{"formula": "Pt2Si", "sg": "P63/mmc", "case": "at 10 GPa", "xc": "GGA-PBE", "remark": "doubtful", "c-axis lattice parameter [Å]": 5.971}